[r²SCAN+SOC] Si7C5Ge2 in Imm2, Sn substituting for Ge, 1 in 4: electronic density of states near the Fermi level (within about 0.4 eV) = 0.135 states/eV per atom
[mTASK] CaYSn2 in P4/mmm, No. 123, substitutional lanthanum impurity at the yttrium site (La_Y), 10% La: electronic density of states near the Fermi level (within about 0.4 eV) = 0.479 states/eV per atom
[BEEF-vdW] Ba3SrPt2O9 in P-3m1, No. 164, substitutional potassium impurity at the barium site (K_Ba) (9-fold site), 1 in 6: electronic density of states near the Fermi level (within about 0.4 eV) = 0.693 states/eV per atom
[DFT (r2SCAN)] FeSi2 in P4/mmm, Be substituting for Fe, 1 in 8: electronic density of states near the Fermi level (within about 0.4 eV) = 0.372 states/eV per atom
[hybrid DFT (HSE06)] CrTa2NbC4 in R3m, No. 160: electronic density of states near the Fermi level (within about 0.4 eV) = 0.229 states/eV per atom, spin polarization near the Fermi level = -8.22 %, maximum atom-resolved spin moment = 2.502 μB
[DFT (r2SCAN)] TiPd12Sn3 in P4/mmm, No. 123, neutral antisite palladium on the tin sublattice (Pd_Sn) (site 2 of 2), 32-atom cell: electronic density of states near the Fermi level (within about 0.4 eV) = 0.537 states/eV per atom
[v2-sregTM] BaSrVO4 in Cmcm, No. 63: electronic density of states near the Fermi level (within about 0.4 eV) = 0.318 states/eV per atom, spin polarization near the Fermi level = 89.43 %, maximum atom-resolved spin moment = 0.925 μB
[DFT (LDA)] Ru6CoAg in P4/mmm, No. 123, substitutional zinc impurity at the silver site (Zn_Ag), 1 in 4: electronic density of states near the Fermi level (within about 0.4 eV) = 1.327 states/eV per atom
[BLYP] ZrTi4N2 in R-3m, neutral Zr vacancy, 28-atom cell: electronic density of states near the Fermi level (within about 0.4 eV) = 0.863 states/eV per atom
[DFT (r2SCAN)] V3Co in Pm-3n, As substituting for Co, 1 in 8 (remark: doubtful: the average over energy may be far from the value at the Fermi level itself, and can even change the other way): electronic density of states near the Fermi level (within about 0.4 eV) = 0.946 states/eV per atom
[hybrid DFT (HSE06)] ScZrZn2 in Fm-3m, No. 225, neutral antisite zirconium on the scandium sublattice (Zr_Sc), 32-atom cell: electronic density of states near the Fermi level (within about 0.4 eV) = 0.565 states/eV per atom
[DFT (r2SCAN)] Hf2Sn2S5Te3 in Cm, No. 8, neutral tin self-interstitial (Sn_i), 36-atom cell: electronic density of states near the Fermi level (within about 0.4 eV) = 0.201 states/eV per atom
[DFT (PBEsol)] HfIrAl5 in P4/mmm, No. 123: electronic density of states near the Fermi level (within about 0.4 eV) = 0.343 states/eV per atom
[HSEsol] Y8PtSe3S4 in R-3m, No. 166, neutral selenium vacancy (V_Se), 32-atom cell: electronic density of states near the Fermi level (within about 0.4 eV) = 0.417 states/eV per atom
[r²SCAN+SOC] NbIr2Rh in P4/mmm, No. 123, substitutional tantalum impurity at the niobium site (Ta_Nb), 25% Ta (remark: doubtful: the k-mesh, or the interpolation on it, may be too coarse): electronic density of states near the Fermi level (within about 0.4 eV) = 0.416 states/eV per atom
[N12] Ag4Zn in C2/m, No. 12, substitutional gold impurity at the silver site (Au_Ag) (next to 8 Ag and 4 Zn), 1 in 28: electronic density of states near the Fermi level (within about 0.4 eV) = 0.261 states/eV per atom